Calculated properties

We ran r²SCAN on orthorhombic La₂CoCu₃ (Pmm2, No. 25) and found that its net magnetic moment is 0.00 μB/atom.
We ran r²SCAN+rVV10 on orthorhombic KCeCoSe₃ (Cmcm, No. 63) and found that its net magnetic moment is 0.00 μB/atom.
When Tl3Cu2MgF9 (P4/mmm) is calculated with r²SCAN, the net magnetic moment is 0.13 μB/atom.
We ran r²SCAN+U on monoclinic CaLa₂MoO₆ (P2₁/c, No. 14) and found that its net magnetic moment is 0.00 μB/atom.
We ran r²SCAN on trigonal CaZrRuO₆ (P3̄1c, No. 163) and found that its net magnetic moment is 0.22 μB/atom.
We ran r²SCAN+U on KHg2Np3Cl12 (C2/m) and found that its net magnetic moment is 0.56 μB/atom.
When Ti4GaSi (P4/mcc) is calculated with r²SCAN, the net magnetic moment is 0.00 μB/atom.
When YCrW2O8 (P2/c) is calculated with r²SCAN+U, the net magnetic moment is 0.42 μB/atom.
We ran r²SCAN+U on Magnéli phase Ti₆O₁₁ (P1̄, No. 2) and found that its net magnetic moment is 0.00 μB/atom.
We ran r²SCAN on tetragonal CaFePN (P4/nmm, No. 129) and found that its net magnetic moment is 0.36 μB/atom.
When Sr2CaIrO6 (Fm-3m) is calculated with r²SCAN, the net magnetic moment is 0.00 μB/atom.
We ran r²SCAN on trigonal Ce₂PH₂Cl (P3̄m1, No. 164) and found that its net magnetic moment is 0.33 μB/atom.
When monoclinic K₂U₂HfS₆ (C2/m, No. 12) is calculated with r²SCAN+rVV10, the net magnetic moment is 0.55 μB/atom.
We ran r²SCAN+U+rVV10 on monoclinic RbZnTiCl₆ (C2, No. 5) and found that its net magnetic moment is 0.00 μB/atom.
When tetragonal Y₅Co₂Au (I4/mcm, No. 140) is calculated with r²SCAN, the net magnetic moment is 0.00 μB/atom.
When monoclinic Tl₂U₂HfSe₆ (C2/m, No. 12) is calculated with r²SCAN+rVV10, the net magnetic moment is 0.55 μB/atom.